First-principles data

When a substitutional Ru impurity at the Al site in Al$_6$Ge$_5$ in R$\bar{3}$c, #167 (1-in-24 replacement) is calculated with r2SCAN meta-GGA, the substitution energy E$_{sub}$ is 1.17 eV.

We ran GGA-PBEsol on a substitutional Pd impurity at the Ti site in TiAu$_4$ in C2/m, #12 (1-in-6 replacement) and found that its substitution energy E$_{sub}$ is 1.34 eV.